First-principles data

## Fe<sub>3</sub>CuO<sub>6</sub> (#155)
r²SCAN results
mass per unit volume: 5.50 g/cm3
energy above the convex hull of competing phases: 55 meV atom⁻¹
cohesive energy per atom: 4.86 eV per atom

## AlSrSbTe<sub>4</sub> (#51)
r²SCAN results
mass per unit volume: 4.84 g/cm3
cohesive energy per atom: 3.15 eV per atom

## Ba2La2Co4O11 (Cmmm)
r2SCAN+U results
mass per unit volume: 6.58 g/cm3
energy above the convex hull of competing phases: 38 meV atom⁻¹
DOS at the Fermi level: 0.14 per eV per atom

## B2 AuZn (Pm-3m)
r²SCAN results
mass per unit volume: 13.96 g/cm3
cohesive energy per atom: 2.67 eV per atom
DOS at the Fermi level: 0.23 per eV per atom

## Hf4CuSi4 (C2/m)
PBE results
mass per unit volume: 9.90 g/cm3
energy above the convex hull of competing phases: -8 meV atom⁻¹
cohesive energy per atom: 6.02 eV per atom
DOS at the Fermi level: 0.36 per eV per atom

## GaInTl<sub>2</sub>Te<sub>4</sub> (#121)
r2SCAN+rVV10 results
mass per unit volume: 7.18 g/cm3
energy above the convex hull of competing phases: 2 meV atom⁻¹

## CrNaO<sub>3</sub> (#15)
PBE results
mass per unit volume: 2.92 g/cm3
energy above the convex hull of competing phases: 54 meV atom⁻¹
cohesive energy per atom: 4.81 eV per atom

## La(CO<sub>3</sub>)(OH) (#44)
r2SCAN+rVV10 results
mass per unit volume: 4.31 g/cm3
energy above the convex hull of competing phases: 109 meV atom⁻¹
cohesive energy per atom: 5.96 eV per atom

## U<sub>3</sub>Rb<sub>2</sub>O<sub>10</sub> (#139)
r2SCAN+U results
mass per unit volume: 7.53 g/cm3
energy above the convex hull of competing phases: 144 meV atom⁻¹

## Fe<sub>3</sub>Ca<sub>2</sub>Sr<sub>3</sub>O<sub>12</sub> (#146)
r2SCAN+U results
mass per unit volume: 4.81 g/cm3
energy above the convex hull of competing phases: 80 meV atom⁻¹
DOS at the Fermi level: 0.25 per eV per atom

## KMnCl3 (P4/mbm)
r2SCAN+U results
mass per unit volume: 2.66 g/cm3
energy above the convex hull of competing phases: 10 meV atom⁻¹
experiment: KMnCl3 (tetragonal perovskite): density 2.67 g/cm³ (flotation in toluene)

## FeCsO<sub>3</sub> (#194)
r2SCAN+U results
mass per unit volume: 4.62 g/cm3